MACE-MPA-0+D3(BJ) (machine-learned potential) gives Hf2SnTiO8 [I-42m] a formation enthalpy of -3.10 eV per atom.
SevenNet-0 (machine-learned potential) gives Mn6FeNi7 [P4/mmm] (remark: doubtful: it relaxed to a cell whose proportions differ from the given one's by over 8%) a minimum optical phonon frequency ω_min at the Γ point (imaginary modes negative) of 44.13 cm^-1.
DFT-PBEsol predicts that Bi2TiAlO6 [I4/m] (at 12 GPa) has a mean density of states in a window of roughly ±0.2 eV centred on EF of 0.320 states/eV per atom.
r²SCAN+D3(BJ) predicts that ZrBr4 [P2/c] ((001) in-plane biaxial strain of +3%) (remark: doubtful) has a hole effective mass mh* harmonically averaged over directions of 1.684 mₑ.
DFT (LDA) gives CaHgOS [P63mc] a hole effective mass mh* harmonically averaged over directions of 0.349 mₑ, a VRH shear modulus G of 19.29 GPa, a Hill Young's modulus EH of 53.33 GPa, an elastic modulus C11 of 110.5 GPa and an elastic modulus C12 of 61.94 GPa.
PBE+D3(BJ) gives InAlO3 [P63/mmc] a me* of 0.28 mₑ.
TPSS gives a 2D slab of ScSbSeTe2 (remark: doubtful) an EA of 4.28 eV.
DFT-PBE gives Ge5Si9 [C2] (+1.6% (001) biaxial strain, out-of-plane dimension fixed) (remark: doubtful) an elastic strain energy of 6.421 meV per atom.
HSE06@PBE gives Rb2Ca2AsSb [P4mm] a theoretical Eg of 2.12 eV.
rev-vdW-DF2 gives MgCdGe2O4 [P4mm] a volume of 12.9 Å³/atom.
DFT (LDA) predicts that MoN [P63/mmc] (+1.6% biaxial strain in the (0001) plane, other dimensions held) has a mean density of states in a window of roughly ±0.2 eV centred on EF of 0.418 states/eV per atom.
DFT-PBE predicts that Na3VAs2Cl2 [Fmm2] (remark: doubtful) has a me* of 3.50 mₑ.
MACE-MPA-0 (machine-learned potential) gives InAg7O4 [P2/m] (remark: without LO-TO splitting) an ω_max(Γ) of 496 cm^-1.
DFT-PBEsol predicts that pyrochlore La2Sn2O7 ((001) in-plane biaxial strain of -3%) has a crystallographic density Dx of 7.038 g/cm3, a mean distance to the closest neighbouring atom of 2.123 angstrom, a shortest La nearest-neighbour distance of 2.292 angstrom, a d_max from La to its first coordination shell of 2.602 angstrom and a perpendicular strain ε⊥ along the (001) normal of 2.735 %.
DFT-PBE gives GaIn5N6 [P3m1] (+3% (11-20) biaxial strain, out-of-plane dimension fixed) an elastic strain energy of 23.16 meV per atom and a half-trace of the in-plane stress tensor (compression negative) of 7.746 GPa.
PET-OMAD-S (machine-learned potential) predicts that AuCuCd2Pb2 [F222] has a volume of 21.8 Å³/atom.
DFT-PBEsol predicts that Mg2ZnO3 [P-3m1] (+3% (0001) biaxial strain, out-of-plane dimension fixed) has a mean distance to the closest neighbouring atom of 2.150 angstrom, a shortest Mg nearest-neighbour distance of 2.141 angstrom and a d_max from Mg to its first coordination shell of 2.159 angstrom.
PET-OMAD-S (machine-learned potential) predicts that Pb3S2Se [I4/mmm] (uniaxially strained by +1% along [001]) has an elastic strain energy of 1.026 meV per atom and a uniaxial stress (+ tensile, − compressive) of 1.208 GPa.
DFT-PBE gives TiInN2 [C2/m] a shortest In nearest-neighbour distance of 2.218 angstrom and a d_max from In to its first coordination shell of 2.395 angstrom.
MACE-MPA-0 (machine-learned potential) predicts that layered LiRhO2 [R-3m] has an elastic modulus C44 of 34.91 GPa, a Poisson's ratio (Hill) of 0.344, a longitudinal sound velocity vl (polycrystalline) of 5.377 km s⁻¹, a transverse acoustic velocity vT in polycrystalline form of 2.622 km s⁻¹ and a θD from elastic constants of 410.1 K.
DFT-r2SCAN predicts that SnMoSe4 [P-6m2] (+2.25% (0001) biaxial strain, out-of-plane dimension fixed) has a mean density of states in a window of roughly ±0.2 eV centred on EF of 0.203 states/eV per atom.
DFT-PBE gives ordered Hf0.25Ti0.75O2 [Fmm2] (P = 3 GPa) a theoretical Eg of 3.70 eV.
PBE0@PBE gives Ga5AlN6 [P3m1] (uniaxially strained by -1% along [11-20]) a theoretical Eg of 4.12 eV.
rSCAN gives SnGeSb2Te5 [R3m] (remark: doubtful: it includes the strain energy of another functional's geometry) a formation enthalpy of -0.12 eV per atom.